First-principles data

formula  space group  system  method  result
Ni2AgIn2  P-3m1  (11-20) surface, 8.6 Å film  HSE06  calculated band-gap energy 0.0 eV
Ga₄Fe₆Si₅Ge₃  Amm2  -  r2SCAN  calculated band-gap energy 0.0 eV
AlNaSe₂ (1 0 0) surface  I4/mcm  3.8 Å thick film  r2SCAN  IP 6.2 eV
Rb2CdO2  Pbcn  (001) surface, 6.3 Å film  PBEsol  specific surface energy 0.3 J/m²